DFT results

AlZrPt2 (P6_3/mmc, hexagonal), (20-23) surface by DFT-r2SCAN → surface formation energy 2.07 J/m²
MgCaS2 (R-3m, rhombohedral) by DFT-r2SCAN → E_f -2.04 eV/atom
Sr12O11 (P2/m) by DFT-r2SCAN → volume per atom 18.2 A^3/atom
V3Pb4AgO12 (P6_3, hexagonal) by DFT-HSE06 → net magnetic moment μ 0.00 μB/atom
VZnBiCaO6 (Ama2, orthorhombic) by DFT-HSE06 → calculated VBM–CBM gap 4.29 eV
Ag2SiTe3 (Imm2, orthorhombic) by r²SCAN+rVV10 → net magnetic moment μ 0.00 μB/atom
smithsonite (ZnCO3) (R-3c, rhombohedral) by HSE06 with spin-orbit coupling where it matters, over all directions → average electron effective mass 0.69 m_e
Sn2Zn3O7 (Cmc2_1, orthorhombic) by DFT-r2SCAN → calculated density 6.82 g cm⁻³, decomposition energy ΔEd (compound minus competing phases) 55 meV atom⁻¹, E_coh per atom 4.27 eV/atom